First-principles data

Sb3AlO4S2 (space group Amm2) (at 8 GPa) was studied in DFT (PBEsol), where its calculated density equals 6.158 g/cm3, its average nearest-neighbour interatomic distance equals 2.157 Å and its average nearest-neighbor distance at the 4-coordinate Al site equals 1.836 Å.

K5Cl4I (space group P4/mmm) was studied in DFT (PBE), where its calculated density equals 2.227 g/cm3, its average nearest-neighbour interatomic distance equals 3.244 Å, its cell parameter a equals 9.256 Å, its cell parameter along the c axis equals 4.041 Å and its average K-site bond length (first coordination sphere) equals 3.343 Å.